First-principles data

With r2SCAN+rVV10, we obtain for C26H36NiO4P2 [P-1, triclinic] an effective mass of electrons of 4.50 mₑ.
With r2SCAN, we obtain for SrPd(PO4)2 [C2/c] an effective mass of electrons of 2.60 mₑ.
With r2SCAN, we obtain for NdPm2SmN4 [P2/m, monoclinic] an effective mass of electrons of 0.13 mₑ.
Calculations on C10H6ClNO [P21/c, monoclinic] with r2SCAN+rVV10 yield an effective mass of electrons of 20.00 mₑ.
With r2SCAN, we obtain for RbBa2ReN4 [Pmn21, orthorhombic] an effective mass of electrons of 0.91 mₑ.
With r2SCAN+rVV10, we obtain for Hg3Se2Cl2 [I213, cubic] an effective mass of electrons of 0.32 mₑ.
With r2SCAN, we obtain for SrHfWO6 [P-31c, trigonal] an effective mass of electrons of 2.40 mₑ.
With r2SCAN+rVV10, we obtain for Rb3Sc2CrTe6 [C2/m] an effective mass of electrons of 2.60 mₑ.
Calculations on Ba2Re6S11 [R-3c, rhombohedral] with r2SCAN yield an effective mass of electrons of 4.50 mₑ.
With r2SCAN+rVV10, we obtain for beta-SiBr4 an effective mass of electrons of 0.98 mₑ.
Calculations on LaAsS3 [P21/m, monoclinic] with r2SCAN yield an effective mass of electrons of 0.51 mₑ.
Calculations on C26H16N2S2 [P-1] with r2SCAN+rVV10 yield an effective mass of electrons of 1.50 mₑ.